DFT results

Formula	Case	Functional	Remark	Result
clean copper (100) surface	ordered monolayer of the phosphonic acid C10H6F17O3P (R-PO(OH)2 → RPO3* + H2, R = 1H,1H,2H,2H-perfluorodecyl), 3.16 molecules per nm², 1 per cell	rev-vdW-DF2	this kind of calculation missed its lab check; such changes were mostly too negative	work function change upon coating 1.64 eV
bare (0001) surface of α-Al2O3	ordered monolayer of the phosphonic acid C12H11O3P (R-PO(OH)2 → RPO3H* + H*, R = biphenyl-4-yl, H* on a surface anion), 5.11 molecules per nm², 2 per cell	r²SCAN+rVV10 on rev-vdW-DF2 geometries	this kind of calculation missed its lab check; such changes were mostly too negative; protons moved, so the layer isn't quite the equation's product; includes a rearrangement of the surface	work function shift ΔΦ on coating (vacuum-level step, excluding band bending) -0.13 eV